We ran MS-PBEl on a (0 0 1) slab of Ba<sub>4</sub>ZnO (Cmcm, #63) (t<sub>film</sub> = 10.7 Å) and found that its WF is 2.15 eV.
When Pt on the Pd site (site 4 of 5) in TaFePd<sub>14</sub> (P4/mmm, #123) (1 out of 28) is calculated with HSE06, the ΔE<sub>sub</sub> is -0.18 eV.
We ran r²SCAN on a neutral Sb vacancy (next to 10 Ti) in Ti10ZnSb5 (C2) (32-atom cell) and found that its mean radial displacement of the defect's first coordination shell (positive outward) is -0.137 Å and its maximum atomic displacement in the host lattice is 0.441 Å.
We ran PBEsol on a neutral Pd vacancy in SrZrPd<sub>2</sub> (P4/mmm, #123) (32-atom supercell) and found that its density of states within about 0.4 eV of the Fermi energy is 0.648 states/eV per atom.